DFT results

We ran PBE+D3(BJ) on BInNSb (space group R3m) and found that its V/N is 17.3 Å³/atom.
When CdKSb (space group P4/nmm) is calculated with DFT (LDA), the theoretical energy gap is 0.00 eV.
When LiIrIn2 (space group Fm-3m) is calculated with rev-vdW-DF2, the bulk modulus is 105 GPa.
When ordered Mg0.75Zn0.25O (space group I4/mmm) is calculated with PBE0@PBE, the theoretical energy gap is 5.16 eV.